DFT results

[harmonic transition-state theory on rev-vdW-DF2] surface step COH(ads) → OH(ads) + C(ads) on C54-phase TiSi2(111) with Si termination (remark: this method missed its lab check on barriers): log10 of the forward rate constant in s⁻¹ (200 °C) = 10.1, log10 of the forward rate constant in s⁻¹ (300 °C) = 10.5, log10 of the forward rate constant in s⁻¹ (400 °C) = 10.8
[harmonic transition-state theory on rev-vdW-DF2] conversion of adsorbed Ir(CH2CHCH2)2 and adsorbed oxygen into adsorbed Ir(CH2CHCH2)(CH2CCH2) and adsorbed OH on Ir(211) (remark: this method missed its lab check on barriers): log10 of the forward rate constant in s⁻¹ (200 °C, per site at unit coverages) = -4.2, log10 of the forward rate constant in s⁻¹ (300 °C, per site at unit coverages) = -1.4, log10 of the forward rate constant in s⁻¹ (400 °C, per site at unit coverages) = 0.6, log10 of the backward rate constant in s⁻¹ (300 °C, per site at unit coverages) = -2.5
[harmonic transition-state theory on optB88-vdW//rev-vdW-DF2] transfer of N(CH3)2 from adsorbed Mo(N(CH3)2) onto the Si-terminated Mo3Si(110) surface leaving Mo as an adatom (remark: the same calculation in rev-vdW-DF2 missed its lab check on barriers): log10 of the forward rate constant in s⁻¹ (200 °C) = 5.4, log10 of the forward rate constant in s⁻¹ (300 °C) = 6.8, log10 of the forward rate constant in s⁻¹ (400 °C) = 7.8, log10 of the backward rate constant in s⁻¹ (300 °C, per site at unit coverages) = 10.9
[harmonic transition-state theory on r2SCAN+rVV10//rev-vdW-DF2] elementary step COOH* → CO* + OH* on Al3Sc(111) with mixed Al/Sc termination (remark: the same calculation in rev-vdW-DF2 missed its lab check on barriers): log10 of the forward rate constant in s⁻¹ (200 °C) = 8.0, log10 of the forward rate constant in s⁻¹ (300 °C) = 9.2, log10 of the forward rate constant in s⁻¹ (400 °C) = 10.0, log10 of the backward rate constant in s⁻¹ (300 °C, per site at unit coverages) = -1.8
[harmonic transition-state theory on rev-vdW-DF2] surface reaction C2H4_ads → CH2CH_ads + H_ads on single-crystal Rh(211) (remark: this method missed its lab check on barriers): log10 of the forward rate constant in s⁻¹ (200 °C) = 9.3, log10 of the forward rate constant in s⁻¹ (300 °C) = 9.9, log10 of the forward rate constant in s⁻¹ (400 °C) = 10.3, log10 of the backward rate constant in s⁻¹ (300 °C, per site at unit coverages) = 8.9, log10 of the reaction probability per collision from the gas (300 °C) = 0.0
[harmonic transition-state theory on optB88-vdW//rev-vdW-DF2] the reaction SiClCH3* → SiCH3* + Cl* on Si-terminated TiSi(210) (axes b < c < a) (remark: the same calculation in rev-vdW-DF2 missed its lab check on barriers): log10 of the forward rate constant in s⁻¹ (200 °C) = 10.4, log10 of the forward rate constant in s⁻¹ (300 °C) = 10.8, log10 of the forward rate constant in s⁻¹ (400 °C) = 11.1, log10 of the backward rate constant in s⁻¹ (300 °C, per site at unit coverages) = 12.1
[harmonic transition-state theory on RPBE//rev-vdW-DF2] decomposition Si3H8* → SiH3SiHSiH3* + H* over MnP-structured RhSi (011), Si termination, axes b < a < c (remark: it probably has a faster way to split; the reactant is unbound in this method, so this means little): log10 of the forward rate constant in s⁻¹ (200 °C) = 9.3, log10 of the forward rate constant in s⁻¹ (300 °C) = 10.4, log10 of the forward rate constant in s⁻¹ (400 °C) = 11.2
[harmonic transition-state theory on r2SCAN+rVV10//rev-vdW-DF2] the reaction AlH2(hfac)* → AlH2* + hfac* on Al-terminated θ-CuAl2(001), hfac: hexafluoroacetylacetonate (remark: the same calculation in rev-vdW-DF2 missed its lab check on barriers; DFT didn't follow the whole path): log10 of the forward rate constant in s⁻¹ (200 °C) = 3.6, log10 of the forward rate constant in s⁻¹ (300 °C) = 5.2, log10 of the forward rate constant in s⁻¹ (400 °C) = 6.4, log10 of the reaction probability per collision from the gas (300 °C) = 0.0
[harmonic transition-state theory on RPBE//rev-vdW-DF2] surface reaction CH3NC(CH2)O_ads → CH3NC(CH)O_ads + H_ads on single-crystal Ru(10-11): log10 of the forward rate constant in s⁻¹ (200 °C) = 10.4, log10 of the forward rate constant in s⁻¹ (300 °C) = 10.9, log10 of the forward rate constant in s⁻¹ (400 °C) = 11.3, log10 of the backward rate constant in s⁻¹ (300 °C, per site at unit coverages) = 7.5
[harmonic transition-state theory on rev-vdW-DF2] the reaction SiCl3OH* → SiCl2OH* + Cl* on Si-terminated hexagonal MoSi2(10-11) (remark: this method missed its lab check on barriers): log10 of the forward rate constant in s⁻¹ (200 °C) = 2.1, log10 of the forward rate constant in s⁻¹ (300 °C) = 3.8, log10 of the forward rate constant in s⁻¹ (400 °C) = 5.0, log10 of the backward rate constant in s⁻¹ (300 °C, per site at unit coverages) = -4.6, log10 of the reaction probability per collision from the gas (300 °C) = -8.4
[harmonic transition-state theory on optB88-vdW//rev-vdW-DF2] the reaction CH2CH* → C2H2* + H* on Co(0001) (remark: the same calculation in rev-vdW-DF2 missed its lab check on barriers): log10 of the forward rate constant in s⁻¹ (200 °C) = 10.6, log10 of the forward rate constant in s⁻¹ (300 °C) = 11.0, log10 of the forward rate constant in s⁻¹ (400 °C) = 11.2, log10 of the backward rate constant in s⁻¹ (300 °C, per site at unit coverages) = 4.5
[harmonic transition-state theory on RPBE//rev-vdW-DF2] SiF2* → SiF* + F* on Mo(110) already carrying 14.3 × 10¹⁴ Si adatoms/cm², surface cell area 1.12 nm² (remark: the saddle has no imaginary mode on a rigid slab): log10 of the forward rate constant in s⁻¹ (200 °C) = 3.3, log10 of the forward rate constant in s⁻¹ (300 °C) = 4.9, log10 of the forward rate constant in s⁻¹ (400 °C) = 6.0, log10 of the backward rate constant in s⁻¹ (300 °C, per site at unit coverages) = 6.0, log10 of the reaction probability per collision from the gas (300 °C) = -2.3